{"compound": "Hf4NiGa", "space_group": "I422, tetragonal", "method": "r²SCAN", "average Hf Bader charge [e]": 0.75, "average Ni Bader charge [e]": -1.47, "average Ga Bader charge [e]": -1.53}
{"compound": "La3NiPt", "space_group": "P21/m", "method": "r²SCAN", "average La Bader charge [e]": 1.03, "average Ni Bader charge [e]": -1.10, "average Pt Bader charge [e]": -1.99}
{"compound": "Tl3Y2NpS6", "space_group": "C2/m, monoclinic", "method": "r2SCAN+rVV10", "average Tl Bader charge [e]": 0.61, "average Y Bader charge [e]": 2.01, "average Np Bader charge [e]": 1.89, "average S Bader charge [e]": -1.29}
{"compound": "Ag2Zn4Al5", "space_group": "Pbam", "method": "r²SCAN", "average Ag Bader charge [e]": -0.90, "average Zn Bader charge [e]": -0.42, "average Al Bader charge [e]": 0.70}
{"compound": "HfFeIr", "space_group": "Imma", "method": "r²SCAN", "average Hf Bader charge [e]": 1.63, "average Fe Bader charge [e]": 0.10, "average Ir Bader charge [e]": -1.73}
{"compound": "Mg5PdCu4", "space_group": "P4/mmm", "method": "r²SCAN", "average Mg Bader charge [e]": 1.56, "average Pd Bader charge [e]": -1.73, "average Cu Bader charge [e]": -1.52}
{"compound": "Zr5MnRu4", "space_group": "P4/mmm, tetragonal", "method": "r²SCAN", "average Zr Bader charge [e]": 1.43, "average Mn Bader charge [e]": -0.82, "average Ru Bader charge [e]": -1.58}
{"compound": "NaLiTl2Cl4", "space_group": "Imma, orthorhombic", "method": "r2SCAN+rVV10", "average Na Bader charge [e]": 0.88, "average Li Bader charge [e]": 0.93, "average Tl Bader charge [e]": 0.71, "average Cl Bader charge [e]": -0.81}
{"compound": "Na5PuS5", "space_group": "C2/m, monoclinic", "method": "r²SCAN", "average Na Bader charge [e]": 0.86, "average Pu Bader charge [e]": 1.99, "average S Bader charge [e]": -1.25}
{"compound": "Tl2PuTe3", "space_group": "C2/m, monoclinic", "method": "r2SCAN+rVV10", "average Tl Bader charge [e]": 0.46, "average Pu Bader charge [e]": 1.59, "average Te Bader charge [e]": -0.84}
{"compound": "BaRhAl2", "space_group": "Pnma", "method": "r²SCAN", "average Ba Bader charge [e]": 1.08, "average Rh Bader charge [e]": -3.08, "average Al Bader charge [e]": 1.00}
{"compound": "HfOSCl6", "space_group": "P21/c", "method": "r2SCAN+rVV10", "average Hf Bader charge [e]": 2.51, "average O Bader charge [e]": -1.33, "average S Bader charge [e]": 1.72, "average Cl Bader charge [e]": -0.48}
{"compound": "V5Ga2C3", "space_group": "R-3m, rhombohedral", "method": "r²SCAN", "average V Bader charge [e]": 1.29, "average Ga Bader charge [e]": -0.62, "average C Bader charge [e]": -1.73}
{"compound": "Dy3Ni6Al2", "space_group": "Im-3m, cubic", "method": "r²SCAN", "average Dy Bader charge [e]": 1.29, "average Ni Bader charge [e]": -1.03, "average Al Bader charge [e]": 1.16}
{"compound": "ScTaO4", "space_group": "C2/c, monoclinic", "method": "r²SCAN", "average Sc Bader charge [e]": 2.17, "average Ta Bader charge [e]": 2.98, "average O Bader charge [e]": -1.29}
{"compound": "Pb2Cu10O4(SeO3)4Cl7", "space_group": "Cm, monoclinic", "method": "r2SCAN+U+rVV10", "average Pb Bader charge [e]": 1.43, "average Cu Bader charge [e]": 1.15, "average Se Bader charge [e]": 2.10, "average Cl Bader charge [e]": -0.67, "average O Bader charge [e]": -1.13}